DFT results

When Sc2CoIr3Si4 in P-4m2 is calculated with DFT-r2SCAN, the plasma frequency is 3.81 eV, the rms Fermi velocity is 3.83 ×10⁵ m/s, the resistivity times mean free path is 14.5 ×10⁻¹⁶ Ω m², the lowest plasma frequency is 2.53 eV, the highest plasma frequency is 4.31 eV and the resistivity times mean free path along best axis is 11.5 ×10⁻¹⁶ Ω m².